- monoclinic titanium niobium molybdenum silicide (Ti3Nb2MoSi2) (C2, No. 5): EV93 calculated VBM–CBM gap 0.00 eV
- rhombohedral Ba2IrNiZn6 intermetallic (R-3m, No. 166), (11-20) face, thickness t = 6.6 Å: PBEsol vacuum work function 3.45 eV
- pyrite-type PdSe2, Pb-on-Pd substitution, 1 out of 8: PET-OMat-S (machine-learned potential) substitution energy E_sub 0.60 eV
- trigonal calcium magnesium sulfide (CaMg2S3) (P-3m1, No. 164), neutral Mg self-interstitial, 24 atoms per supercell: DD-r2SCANH (remark: doubtful: the moment doesn't fit the electron count, so bands are partly filled on this k-mesh) calculated largest spacing between adjacent energy levels near the Fermi level 2.581 eV, calculated energy separation between the highest filled and lowest empty states 0.000 eV, cell spin magnetic moment 1.5 Bohr magnetons, maximum local spin moment 0.175 Bohr magnetons
- Pd5CuSn2 (Pbam), neutral Pd vacancy (site 3 of 3), 32-atom cell: r2SCAN average displacement of first-nearest-neighbor atoms away from the defect site -0.035 angstrom, largest atomic shift in the host crystal 0.076 angstrom
- rhombohedral lanthanum lutetium gallium oxide (LaLuGa2O6) (R32, No. 155): HSE06 (remark: doubtful) hole effective mass mh* harmonically averaged over directions 1.613 m0
- monoclinic vanadium telluride (V2Te3) (C2/m, No. 12), atomically thin sheet, 1L nanosheet: PET-MAD-S 1.6 (machine-learned potential) (remark: doubtful: it includes the strain energy of another functional's geometry) formation energy from the elements -0.36 eV/atom
- monoclinic Sc2BiSbTe6 (Cm, No. 8), atomically thin sheet, 1L nanosheet: r2SCAN+rVV10 (remark: doubtful) electron affinity χ 4.41 eV